Q: What does LDA+U give for WTeO6 [#99]?
A: The calculated VBM–CBM gap is 0.72 eV.

Task: estimate the PET-OMat-S (machine-learned potential) result for Fe2BiLaO6 [#146].
Answer: cell volume per atom 12.7 Å³/atom

Q: What does DFT-PBEsol give for 2H-SiC ((10-10) biaxial strain, ε = -0.8%)?
A: The electron effective mass is 0.35 m₀.
As measured, unstrained SiC (alpha, wurtzite, P63mc) has an electron mass of 0.6 m_e (300 K).

Q: What does DFT-PBEsol give for ordered Ta1.5Nb0.5O5 [#38] ((001) biaxial strain, ε = -1.2%)?
A: The strain energy per atom is 2.772 meV/atom and the average in-plane stress (σ_xx + σ_yy)/2 (tensile > 0) is -2.001 GPa.

Task: estimate the DFT-r2SCAN result for ordered Na0.5Li0.5ScHf2O6 [#6].
Answer: ΔH_f -3.59 eV/atom

Q: What does DFT (LDA) give for CSi3O8 [P3m1]?
A: The calculated VBM–CBM gap is 5.11 eV.

Task: estimate the SCAN result for WP2 [#12] (ε_[010] = -0.8%, uniaxial).
Answer: N(E) within ~0.2 eV of E_F 0.224 states/eV per atom

Task: estimate the DFT-PBEsol result for ScYO3 [#156].
Answer: reciprocal of the direction-averaged inverse hole effective mass 0.874 m₀

Q: What does DFT-PBE give for a 2D sheet of MgI2?
A: The calculated VBM–CBM gap is 3.67 eV.

Q: What does DFT-PBE give for NbTa5P6 [#174]?
A: The cell volume per atom is 18.2 Å³/atom.

Task: estimate the BLYP result for NbW2TiSi4 [#25] (ε_[010] = -1%, uniaxial) (remark: doubtful: it relaxed to a cell whose proportions differ from the given one's by over 8%).
Answer: cell volume per atom 16.1 Å³/atom

Task: estimate the DFT (LDA) result for VNbTaN3 [#156].
Answer: ΔH_f -1.52 eV/atom